{"compound": "tetragonal Ti₂NbN₃", "space_group": "I4/mmm", "system": "biaxial ε∥ = +2.25%, (001) plane", "method": "LAK", "near-Fermi-level density of states (DOS, window half-width ≈ 0.2 eV) [states/eV per atom]": 0.454}
{"compound": "tetragonal WCoCuAl", "space_group": "P4mm", "system": "under uniaxial strain of -1% in the [100] direction", "method": "PBEsol", "near-Fermi-level density of states (DOS, window half-width ≈ 0.2 eV) [states/eV per atom]": 0.581, "mean carrier speed at the Fermi energy [10⁵ m/s]": 3.545, "energy difference ΔE with respect to the unstrained lattice [meV per atom]": 0.816, "applied uniaxial stress (σ > 0 for tension) [GPa]": -1.875}